Simulation summary

| Crystal | Space group | Case | Functional | Remark | Result |
|---|---|---|---|---|---|
| Ti(CH3CH(CH3)OH)(CH3CH(CH3)O)(NH2) adsorbed on N/Ti-terminated TiN(100) | - | - | rev-vdW-DF2 | - | length of the longest C-O bond within the adsorbed species 1.47 Å; r(Ti–N) within the adsorbate 2.07 Å |
| silicon dangling bond backed by two Si and one Ge near the interface of HfO2/SiO2 on Si0.75Ge0.25(001) biaxially strained to Si | - | 0.4 Å into the Si0.75Ge0.25 from interface 1, the upper (001) face of Si0.75Ge0.25 against SiO2, total charge 0, reaction: Si-H → H in one of that atom's back bonds | RPBE + transition-state theory with a kT/h prefactor | one path at one site in one model; the same calculation in HSE06 missed its lab check | common logarithm of the forward rate coefficient in s⁻¹, with zero-point correction, at 125 °C -5.9; common logarithm of the forward rate coefficient in s⁻¹, with zero-point correction, at 400 °C 2.0; log10 kr (s⁻¹, ZPE-corrected, T = 125 °C) 9.5; log10 kr (s⁻¹, ZPE-corrected, T = 400 °C) 11.1 |
| trigonal IrGe4 | P3121 | r2SCAN structure | LAK | - | specific Sharvin conductance, (0001) plane 0.246 ×10¹⁵ S/m²; specific Sharvin conductance, (10-10) plane 0.0900 ×10¹⁵ S/m²; specific Sharvin conductance, (11-20) plane 0.0884 ×10¹⁵ S/m²; specific Sharvin conductance, (10-11) plane 0.158 ×10¹⁵ S/m² |
| gas-phase dissociation SiF4(NHMe2)⁻ (in loosely held pieces) → SiF4⁻ + HNMe2 | - | - | ωB97M-V//ωB97X-D3(BJ) | not checked against measurements; the ion is at best metastable; a dipole-bound anion wouldn't show in this basis | energy change on dissociation at 0 K 0.30 eV |
| bare α-quartz SiO2(0001), closed by siloxane bridges | - | - | HSE06//r2SCAN+rVV10 | this level lies at the slab's back; a thin slab's edges, which may be those of its other face | vacuum-aligned VBM energy -9.68 eV |
| adsorbate-free Cu (111) facet | - | O atom (in C5MoO5; bonded to C; one of 5 alike) of the adsorbed product of the step Mo(CO)6 → Mo(CO)5* + CO*, coverage 1.14 per nm² | r2SCAN+rVV10 | the product may have lower forms | interatomic distance between bonded O and C atoms 1.15 Å; height above the topmost non-hydrogen atom of the adsorbate-free surface 2.8 Å |
| O vacancy in an m-HfO2(010) stack contacted on both sides by Mo(110) electrodes | - | 9.6 Å from the electrode's outer plane at interface 2, in the monoclinic HfO2, at a site bonded to 3 Hf, 9.4×10¹³ per cm² | DFT-r2SCAN | one site in one model; another charge is nearly as low | defect charge state in electronic equilibrium with the electrode 0.00 e; defect-induced gain in Bader electrons of the electrode 0.01; shortest Hf-Hf distance across the vacancy 3.29 Å |
| (0001) surface of ruthenium with every fcc hollow occupied by one hydrogen atom | - | C atom (bonded to 3 H and C; one of 2 alike) of intact adsorbed 3-hexyne, coverage 0.99 per nm² | r2SCAN on r2SCAN+rVV10 geometries | at best metastable, as a reacted form is lower; a bond of the surface opens | ground-state QTAIM charge of C 0.03 e; C Bader charge (core-hole state, incl. hole charge) -1.10 e; screening electrons gained by the adsorbate with the core hole (Bader count, which overstates charge transfer) 0.43 |
| amorphous InGaZnO4 with a low mass density of 5.53 g cm⁻³ | - | nearest metal to an H on metal at interstitial H (charge -1) | HSE06 on r2SCAN geometries | such values missed their lab check; a learned potential made the glass; some sites include a lasting rearrangement of the glass; most sites probably have a lower form | mean abs(C_Q) of ⁶⁷Zn for 15 sites with Zn as that atom 21.9 MHz; smallest magnitude of C_Q = e²qQ/h for ⁶⁷Zn among 15 sites where the species is Zn 11.1 MHz; highest absolute value of C_Q(⁶⁷Zn) across 15 Zn-occupied sites 38.8 MHz; spread (1 s.d.) in the absolute value of the nuclear quadrupole coupling constant C_Q of ⁶⁷Zn among 15 sites where the atom is zinc 9.0 MHz; size of the quadrupole coupling C_Q of ⁶⁷Zn (mean over the 8 sites where it's bonded to 3 O and 1 H) 23.5 MHz; size of the quadrupole coupling C_Q of ⁶⁷Zn (mean over the 6 sites where it's bonded to 4 O and 1 H) 20.8 MHz |
| gaseous BBr3(NMe3) | - | - | PBE0-D3(BJ) | - | dipole moment μ 6.59 D; highest occupied molecular orbital (HOMO) energy -7.20 eV; calculated HOMO-LUMO separation 6.66 eV; zero-point energy (ZPE) 345.4 kJ/mol; standard entropy S° at 298 K 426 J/(mol K); harmonic frequency of the strongest IR band 711 1/cm |
| gaseous InMe2(Me-amd) | - | name: (N,N'-dimethylacetamidinato)dimethylindium | ωB97M-V//ωB97X-D3(BJ) | not checked against measurements | vertical IE 7.52 eV; adiabatic ionization energy 7.16 eV |
| single-layer WS2 stacked on polar single-layer Ga2S3 with the α-In2Se3 structure | - | 2×2 on √3×√3 cells, rotated by 30°, the polar layer strained to fit, the polar layer's dipole towards WS2, which lies on its fourfold side | HSE06-D3(BJ) on r2SCAN+rVV10 geometries | not checked against measurements | electrostatic potential offset of the upper vacuum from the lower vacuum 1.564 V |
| H-passivated Si(100)-2×1 with each dimer atom bonded to one H | - | reaction Si-H* + butanal → Si-(butanal·H)*, 1.18 nm² cell, gas at 10 Pa | transition-state theory on ωB97M-V//r2SCAN+rVV10 | r2SCAN+rVV10 missed its lab check on sticking probabilities | Arrhenius Ea of the reaction from the adsorbed state at 250 °C 1.30 eV; base-10 logarithm of the unimolecular rate constant from the adsorbed state in s⁻¹ at 250 °C -0.9; log10 of the rate constant of the reverse reaction in s⁻¹ at 250 °C -11.9; log10 of the probability of reaction per gas-surface collision at 250 °C -14.0 |
| MgPd2 | Pnma | r2SCAN structure, axes b < a < c | LAK | - | specific Sharvin conductance, (001) plane 0.448 ×10¹⁵ S/m²; specific Sharvin conductance, (100) plane 0.473 ×10¹⁵ S/m²; specific Sharvin conductance, (010) plane 0.289 ×10¹⁵ S/m²; specific Sharvin conductance, (110) plane 0.385 ×10¹⁵ S/m²; specific Sharvin conductance, (101) plane 0.477 ×10¹⁵ S/m²; specific Sharvin conductance, (011) plane 0.337 ×10¹⁵ S/m² |
| GaAs | F-43m | intrinsic stacking fault on (111), under 3% tensile strain along the plane's normal, counting the work against that constant stress | PBEsol on r2SCAN geometries | not checked against measurements | planar fault energy 38.1 mJ/m² |
| model of the native oxide film on cobalt, wurtzite CoO(0001) with bridging OH at a surface density of 5.7 nm⁻² | - | reaction MoCl5 → MoCl4* + Cl* at a full inhibitor layer of butanethiol (bound by BuSH + OH* → C4H9S* + H2O; 5.7 per nm²), 1.40 nm² cell | r2SCAN+rVV10 | not checked against measurements; a higher saddle may lie on the way; a surface atom is drawn up, over an unknown barrier; from a constrained structure, not a true saddle; its electronic state is in doubt; the top may be a constrained point on the way into the layer | apparent activation energy relative to the separated reactants 1.33 eV; shift of the transition-state energy by the inhibitor, inhibited less uninhibited surface, each at its best site 5.41 eV |
| non-crystalline In–Ga–Zn oxide with [In]:[Ga]:[Zn] = 4:1:1 | - | O atom (of a hydroxyl; neighbours In at 2.06 Å (which has 5 O), In at 2.12 Å (6 O); H at 0.974 Å; 0.97 Å from the defect) at interstitial H (charge -1; as a hydroxyl; nearest metals Zn at 2.2 Å, In at 2.4 Å, In at 2.6 Å, Ga at 2.7 Å and Zn at 3.2 Å) | r2SCAN ΔSCF | a learned potential made the glass; the structure isn't a minimum in HSE06; metals trap two of the electrons, and in HSE06 such forms are almost never as stable as charge +1; includes a lasting rearrangement of the glass; without the cell's charged background, about 0.2 eV higher per unit of positive charge | O 1s binding energy relative to the average for oxygen in the defect-free film 1.31 eV |
| reaction TiCpCl3* + Al(CH3)3* → Al(CH3)3Cl* + TiCpCl2* on Al-terminated Al3Ti(110) | - | - | RPBE//rev-vdW-DF2 | only an estimate, as no saddle converged | activation barrier from reactants adsorbed at infinite separation 1.01 eV |
| SiO2/4H-SiC(11-20) | - | Si atom (bonded to 2 O at 1.61 to 1.63 Å and 2 C at 1.89 to 1.92 Å; bonded to the added C; 0.8 Å into the amorphous SiO2 from the interface) at interstitial C (charge 0; 0.8 Å into the amorphous SiO2 from the interface) in a stack | r2SCAN ΔSCF on HSE06 geometries | atoms' shifts narrowly missed their lab check; one small model of the interface; atoms move off their sites; the frozen core made Si's shifts 12% too large in test molecules | change in the same atom's Si 2p binding energy on introducing the defect -0.52 eV |
| gas-phase ion-pair process e⁻ + GaF(OH) → GaF⁺ + OH⁻ + e⁻ | - | - | ωB97M-V//ωB97X-D3(BJ) | not checked against measurements | thermochemical reaction threshold ΔE(0 K) 10.72 eV |
| amorphous In-Ga-Zn oxide (In:Ga:Zn = 2:1:1) | - | O atom (bonded to 3 In and 1 Ga; to 2 In, 1 Ga and 1 Zn without the defect; 3.77 Å from the defect) at an O vacancy holding two H (charge +2; as one H on metal and a hydroxyl; the missing O was bonded to 1 In, 1 Ga and 1 Zn; nearest metals Ga at 1.8 Å, Zn at 2.1 Å, In at 2.1 Å, Ga at 3.0 Å and Zn at 3.6 Å) | LAK on r2SCAN geometries | such values missed their lab check; a learned potential made the glass; includes a lasting rearrangement of the glass | ¹⁷O QCC (C_Q) 4.83 MHz |
| single gas-phase pair of neutral O and Ga atoms | - | lowest electronic state found, relative to the separate atoms | scalar-relativistic ωB97M-V | not checked against measurements | interaction potential at an internuclear distance of 0.9 Å 56.02 eV; interaction potential at an internuclear distance of 1 Å 31.37 eV; interaction potential at an internuclear distance of 1.1 Å 16.00 eV; interaction potential at an internuclear distance of 1.2 Å 6.681 eV; interaction potential at an internuclear distance of 1.3 Å 1.239 eV; interaction potential at an internuclear distance of 1.4 Å -1.779 eV |
| pristine amorphous Al2O3 surface | - | top Al atom (originally bonded to 3 O) carrying 2 hfac (the surface has 2 H on its O atoms), 1.11 nm² cell | r2SCAN+rVV10 | a state may be metastable; crowded by its periodic images; one patch of a glass that a learned potential made | Bader net atomic charge (NAC) of Al 2.62 e; total Bader charge on the ligands -1.82 e; Al atom outward displacement 0.94 Å; d_min(Al–surface) 1.86 Å; residual coordination number of the Al atom to the surface 3 |
| bare W(110) | - | reaction HfCl4 → HfCl3* + Cl* at a full inhibitor layer of butanethiol (bound by BuSH → C4H9* + S* + ½ H2; 2.7 per nm²), less one molecule per cell,, 1.48 nm² cell, gas at 10 Pa | transition-state theory on rev-vdW-DF2//r2SCAN+rVV10 | not checked against measurements; an unconfirmed saddle; with estimated vibrations | common logarithm of the net per-site reaction rate in s⁻¹ at 150 °C, competition from other reactions ignored 4.1; common logarithm of the net per-site reaction rate in s⁻¹ at 250 °C, competition from other reactions ignored 4.0; common logarithm of the net per-site reaction rate in s⁻¹ at 350 °C, competition from other reactions ignored 3.6 |